Calculated properties

Calculations on AlVO₂Se₂ in P6̄m2 (at 6 gigapascals) with PBE+D3(BJ) yield a cell parameter a of 2.732 Å, a unit-cell parameter c of 12.49 Å, a density of 5.508 g cm⁻³, an average distance from each atom to its closest neighbor of 2.340 Å, a shortest Al nearest-neighbour distance of 2.732 Å and a maximum first-shell Al–neighbour separation r_max of 2.967 Å. Calculations on HfTaNb₂N₄ in Pmm2 (biaxial ε∥ = -1%, (001) plane) with PBE yield a mean density of states in a window of roughly ±0.2 eV centred on EF of 0.323 states/eV per atom.